DFT results

Task: estimate the DFT (r2SCAN) result for the (001) surface of NaCaSbO4 (space group P4122).
Answer: surface energy per unit area 0.81 J/m²